Simulation summary

a shorted capacitor of polar (Pca21) Hf0.5Zr0.5O2 (001) between Ti-ended TiN(111) electrodes, 8 cation planes thick, ordered alloy, rock-salt TiN strained to fit the film, abrupt single-domain model, polarization counted from cubic fluorite, with Ta in place of all the outermost cations and 1/2 O added for each outermost cation at its top interface, polarized toward the top interface, planes counted from the interface that the polarization points away from by r2SCAN+rVV10 (remark: not checked against measurements) → mean cation Bader charge in cation plane 7 2.66 e, mean cation Bader charge in cation plane 8 2.05 e